Calculated properties

* HfZr2TiN2 (Amm2), (010) surface, 7.7 Å film: PET-OMAD-S (machine-learned potential) surface energy 2.17 J/m²
* TiCrC2 (R-3m), (11-20) surface, 4.4 Å film: RPBE (remark: doubtful: it includes the strain energy of another functional's geometry) surface energy 2.69 J/m²
* gamma′-AlNi3 (Pm-3m, cubic), (111) slab, t_film = 8.1 Å: PBEsol surface energy 2.20 J/m²
* rhombohedral Al3GaInAs5 (R3m, rhombohedral), (11-20) slab, t_film = 4.1 Å: PW91 (remark: doubtful: it includes the strain energy of another functional's geometry) surface energy 0.51 J/m²
* o-HfO2 (Pca21, orthorhombic), (100) slab, t_film = 7.9 Å: LDA (remark: doubtful: it includes the strain energy of another functional's geometry) surface energy 1.90 J/m²
* MgCdTe2 (R3m), (11-20) surface, 6.9 Å film: PBEsol surface energy 0.34 J/m²
* orthorhombic TiGeO4 (Cmmm, orthorhombic), (010) slab, t_film = 6.4 Å: r2SCAN surface energy 0.85 J/m²
* tetragonal Al4CuAu (I422, tetragonal), (100) slab, t_film = 9.2 Å: PBEsol surface energy 1.27 J/m²
* CoAl2 (P-3m1), (11-20) surface, 6.9 Å film: MEAM (force field) surface energy 1.53 J/m²
* zinc-blende GaP, (110) slab, t_film = 5.8 Å: MS2 (remark: doubtful: it includes the strain energy of another functional's geometry) surface energy 0.94 J/m²; vs experiment: surface energy 1.9 J/m² (zinc-blende, (110) face)
* wurtzite MgTe (P63mc, hexagonal), (11-20) slab, t_film = 6.8 Å: LDA (remark: doubtful: it includes the strain energy of another functional's geometry) surface energy 0.45 J/m²
* θ-Al2O3 (C2/m, monoclinic), (001) slab, t_film = 16.5 Å: MACE-MPA-0 (machine-learned potential) surface energy 1.35 J/m²; vs experiment: Al2O3 (phase not stated): mean surface energy 0.905 J/m² (polycrystal)